Calculated properties

BaHg2 (Imma), Au_{Hg}, 1/16 substitution by DFT (r2SCAN) -> substitution energy -0.33 eV
tetragonal yttrium orthoniobate (I41/a), Mn_{Nb}, 1/10 substitution by MS0 (remark: doubtful: it includes the strain energy of another functional's geometry) -> substitution energy 4.92 eV
ordered MoS1.5Te0.5 (Pmm2), In_{Mo} (site 4 of 4), 1/8 substitution by MACE-MPA-0 (machine-learned potential) (remark: doubtful: it includes the strain energy of another functional's geometry) -> substitution energy 4.02 eV
KLi2As (R-3m), S substituting for As, 1 in 16 by r2SCAN+D3(BJ)-ATM (remark: doubtful) -> substitution energy -0.57 eV
VPtSe4, W_{V} in a sheet, 1/6 substitution by PET-OMat-S (machine-learned potential) -> substitution energy 1.26 eV
Mn5Ir (P-62m), Zn_{Mn} (next to 2 Ir and 10 Mn), 1/30 substitution by DFT-PBEsol -> substitution energy 0.79 eV
MgCd5ZnTe7 (R3m), Se_{Te} (site 5 of 7), 1/21 substitution by MACE-MPA-0+D3(BJ) (machine-learned potential) -> substitution energy -0.57 eV
Sc3In7 (P-1), Zr_{Sc} (next to 10 In and 2 Sc), 1/9 substitution by DFT (r2SCAN) -> substitution energy 0.20 eV
sphalerite (zinc(II) sulfide), Cr_{Zn}, 1/16 substitution by DFT-PBEsol -> substitution energy 1.80 eV
lanthanum orthotantalate (Cmc21), Y_{Ta}, 1/4 substitution by PET-OMat-S (machine-learned potential) -> substitution energy 2.84 eV
HfZr5N6 (P-6m2), Pb substituting for Zr (site 1 of 3), 1 in 20 by vdW-DF-C09 (remark: doubtful: it includes the strain energy of another functional's geometry) -> substitution energy 7.28 eV
KAuBr6 (P-1), Sr substituting for K, 1 in 4 by MS-B86bl (remark: doubtful: it includes the strain energy of another functional's geometry) -> substitution energy -1.45 eV
ordered BaIn2.5Ga1.5 (C222), Al_{In} (site 2 of 4), 1/15 substitution by vdW-DF2 (remark: doubtful: it includes the strain energy of another functional's geometry) -> substitution energy 0.07 eV
Sr3Sc4O9 (R3), Pb_{Sc} (site 2 of 4), 1/8 substitution by PET-OMat-S (machine-learned potential) -> substitution energy 7.07 eV
SnGeS2Se2 (P21/m), Ga_{Sn}, 1/4 substitution by r2SCAN+rVV10 -> substitution energy 0.41 eV
Sr2ZnTe2F2 (P-4m2), Co substituting for Zn, 1 in 4 by DFT (r2SCAN) (remark: doubtful) -> substitution energy 1.15 eV